Computed values

ωB97X-D3(BJ) predicts that gaseous Ru(allyl)I(CO)2⁻ (doublet, anion of: (allyl)dicarbonyliodoruthenium) has a I-Ru-allyl angle of 97 degrees.